Crystal, System, Functional, Remark, Overall energy of reaction per atom etched [eV]
m-HfO2(-111) fluorinated to 18.3 F per nm², "reaction Hf* + 4 F* + TMEDA(g) → Hf vacancy + HfF4(TMEDA)(g) (TMEDA = tetramethylethylenediamine) at a top Hf atom (originally bonded to 6 F; already out on the surface, 6.3 Å from its lattice site), after surface restructuring, in a cell of 1.31 nm²", ωB97M-V//r²SCAN+rVV10, "not checked against measurements; the surface has many rebuilt forms, and lower ones may exist; the surface is metastable, as it has a lower form", 0.39